Computed values

Crystal	Space group	Theory	Isotropic modulus of rigidity [GPa]	Polycrystalline Young's modulus E [GPa]	Polycrystalline Poisson's ratio ν	C11 [GPa]	C12 [GPa]	C13 [GPa]
K2Ca(CO3)2	R-3m	r²SCAN0	25.3	65.8	0.300	134	42.7	33.1